Simulation summary

Calculations on NiPtBeSi2 (P3m1) with a learned potential, which relaxed it where DFT didn't yield a MLIP-optimized volume of 12.56 Å3/atom, a formation energy of the structure optimised solely with a machine-learnt potential of -0.423 eV/atom and an energy above hull after MLIP-only relaxation of 99 meV/atom.

Calculations on tetragonal KCaBiIBr (P4/nmm) with a learned potential, which relaxed it where DFT didn't yield a MLIP-optimized volume of 34.00 Å3/atom, a formation energy of the structure optimised solely with a machine-learnt potential of -1.474 eV/atom and an energy above hull after MLIP-only relaxation of 92 meV/atom.

With a learned potential, which relaxed it where DFT didn't, we obtain for cubic Li2PdB (F-43m) a MLIP-optimized volume of 10.34 Å3/atom, a formation energy of the structure optimised solely with a machine-learnt potential of -0.021 eV/atom and an energy above hull after MLIP-only relaxation of 306 meV/atom.

Calculations on BaTiMoO6 (P312) with the learned potential PET-MAD, at its own relaxed structure and not DFT's yield a MLIP-optimized volume of 14.74 Å3/atom, a formation energy of the structure optimised solely with a machine-learnt potential of -2.866 eV/atom and an energy above hull after MLIP-only relaxation of 92 meV/atom.

Calculations on tetragonal Ni3Be4 (P4/mmm) with a learned potential, which relaxed it where DFT didn't yield a MLIP-optimized volume of 9.52 Å3/atom, a formation energy of the structure optimised solely with a machine-learnt potential of -0.212 eV/atom and an energy above hull after MLIP-only relaxation of 201 meV/atom.

With a learned potential, which relaxed it where DFT didn't, we obtain for hexagonal Ti3PdBe3Si2 (P-62m) a MLIP-optimized volume of 12.85 Å3/atom, a formation energy of the structure optimised solely with a machine-learnt potential of -0.538 eV/atom and an energy above hull after MLIP-only relaxation of 48 meV/atom.

Calculations on CaY5P4 (R-3m) with a learned potential, which relaxed it where DFT didn't yield a MLIP-optimized volume of 26.16 Å3/atom, a formation energy of the structure optimised solely with a machine-learnt potential of -1.434 eV/atom and an energy above hull after MLIP-only relaxation of 44 meV/atom.

Calculations on cubic nickel monoaluminide (P213) with a learned potential, which relaxed it where DFT didn't yield a MLIP-optimized volume of 12.09 Å3/atom, a formation energy of the structure optimised solely with a machine-learnt potential of -0.646 eV/atom and an energy above hull after MLIP-only relaxation of 25 meV/atom.

With a learned potential, which relaxed it where DFT didn't, we obtain for tetragonal LaCd2Sn (P4/mmm) a MLIP-optimized volume of 25.67 Å3/atom, a formation energy of the structure optimised solely with a machine-learnt potential of -0.502 eV/atom and an energy above hull after MLIP-only relaxation of 48 meV/atom.

With a learned potential, which relaxed it where DFT didn't, we obtain for Ti2Be2P3 (R-3m) a MLIP-optimized volume of 13.78 Å3/atom, a formation energy of the structure optimised solely with a machine-learnt potential of -0.748 eV/atom and an energy above hull after MLIP-only relaxation of 74 meV/atom.

With a learned potential, which relaxed it where DFT didn't, we obtain for hexagonal MgNiSi (P-62m) a MLIP-optimized volume of 14.06 Å3/atom, a formation energy of the structure optimised solely with a machine-learnt potential of -0.311 eV/atom and an energy above hull after MLIP-only relaxation of 105 meV/atom.

With a learned potential, which relaxed it where DFT didn't, we obtain for NaAgAl (Cmcm) a MLIP-optimized volume of 21.75 Å3/atom, a formation energy of the structure optimised solely with a machine-learnt potential of -0.013 eV/atom and an energy above hull after MLIP-only relaxation of 33 meV/atom.

Calculations on tetragonal CaSn4Sb4Te (I4/mmm) with a learned potential, which relaxed it where DFT didn't yield a MLIP-optimized volume of 28.93 Å3/atom, a formation energy of the structure optimised solely with a machine-learnt potential of -0.318 eV/atom and an energy above hull after MLIP-only relaxation of 89 meV/atom.

With a learned potential, which relaxed it where DFT didn't, we obtain for Lu3Be2Si3H (P-62m) a MLIP-optimized volume of 16.28 Å3/atom, a formation energy of the structure optimised solely with a machine-learnt potential of -0.526 eV/atom and an energy above hull after MLIP-only relaxation of 146 meV/atom.

With a learned potential, which relaxed it where DFT didn't, we obtain for hexagonal ZrZnGe (P63/mmc) a MLIP-optimized volume of 17.10 Å3/atom, a formation energy of the structure optimised solely with a machine-learnt potential of -0.483 eV/atom and an energy above hull after MLIP-only relaxation of 123 meV/atom.

Calculations on CuSi3P2 (I-4m2) with a learned potential, which relaxed it where DFT didn't yield a MLIP-optimized volume of 18.38 Å3/atom, a formation energy of the structure optimised solely with a machine-learnt potential of -0.060 eV/atom and an energy above hull after MLIP-only relaxation of 109 meV/atom.

Calculations on rhombohedral K3AgAu (R3c) with a learned potential, which relaxed it where DFT didn't yield a MLIP-optimized volume of 42.46 Å3/atom, a formation energy of the structure optimised solely with a machine-learnt potential of 0.066 eV/atom and an energy above hull after MLIP-only relaxation of 130 meV/atom.

With a learned potential, which relaxed it where DFT didn't, we obtain for trigonal AgSn4Sb4P (P3m1) a MLIP-optimized volume of 26.68 Å3/atom, a formation energy of the structure optimised solely with a machine-learnt potential of 0.061 eV/atom and an energy above hull after MLIP-only relaxation of 97 meV/atom.

Calculations on hexagonal CaRhZnH (P-6m2) with a learned potential, which relaxed it where DFT didn't yield a MLIP-optimized volume of 15.25 Å3/atom, a formation energy of the structure optimised solely with a machine-learnt potential of -0.443 eV/atom and an energy above hull after MLIP-only relaxation of 86 meV/atom.

With a learned potential, which relaxed it where DFT didn't, we obtain for orthorhombic Mo2Tc4CoGe (Pmmm) a MLIP-optimized volume of 14.00 Å3/atom, a formation energy of the structure optimised solely with a machine-learnt potential of 0.024 eV/atom and an energy above hull after MLIP-only relaxation of 105 meV/atom.

Calculations on FeSi (Pm-3m) with a learned potential, which relaxed it where DFT didn't yield a MLIP-optimized volume of 10.31 Å3/atom, a formation energy of the structure optimised solely with a machine-learnt potential of -0.363 eV/atom and an energy above hull after MLIP-only relaxation of 27 meV/atom.

With a learned potential, which relaxed it where DFT didn't, we obtain for hexagonal LiMgPb (P-62m) a MLIP-optimized volume of 22.27 Å3/atom, a formation energy of the structure optimised solely with a machine-learnt potential of -0.274 eV/atom and an energy above hull after MLIP-only relaxation of 13 meV/atom.

With a learned potential, which relaxed it where DFT didn't, we obtain for cubic CaBe2 (Fd-3m) a MLIP-optimized volume of 15.94 Å3/atom, a formation energy of the structure optimised solely with a machine-learnt potential of 0.369 eV/atom and an energy above hull after MLIP-only relaxation of 429 meV/atom.

Calculations on hexagonal Sr2Pd3Ag (P63/mmc) with a learned potential, which relaxed it where DFT didn't yield a MLIP-optimized volume of 20.57 Å3/atom, a formation energy of the structure optimised solely with a machine-learnt potential of -0.531 eV/atom and an energy above hull after MLIP-only relaxation of 18 meV/atom.